Simulation summary

scalar-relativistic r2SCAN run on free pair of neutral rubidium and lanthanum atoms, pair energy minus the sum of the isolated-atom energies, lowest state found (remark: not checked against measurements; r2SCAN's free La atom has a configuration that isn't the lowest in CCSD(T)) finished: energy relative to the separated atoms at R = 1.8 Å = 16.46 eV, energy relative to the separated atoms at R = 2 Å = 8.498 eV, energy relative to the separated atoms at R = 2.2 Å = 4.197 eV, energy relative to the separated atoms at R = 2.4 Å = 1.954 eV, energy relative to the separated atoms at R = 2.6 Å = 0.810 eV, energy relative to the separated atoms at R = 2.8 Å = 0.208 eV
RPBE ΔSCF on r2SCAN+rVV10 geometries run on bare Ru(0001), surface Ru atom (bonded to 9 Ru, and to C of the adsorbate; level with the adsorbate-free surface's top heavy atom; one of 3 alike) beside the adsorbed product of the step InMe3 → InMe2* + Me*, coverage 0.99 per nm² (remark: its lab check passed, but had no case like this; the product may have lower forms) finished: BE(Ru 3d5/2) relative to the Fermi edge with single-line experimental calibration = 279.79 eV, ΔEB(Ru 3d5/2) relative to the substrate line = -0.21 eV